First-principles data

r2SCAN+rVV10, for one domain at 0 K predicts that K2NbO3F (space group I4mm) has an unsigned longitudinal piezoelectric modulus d in the c direction of 6.2 pC/N.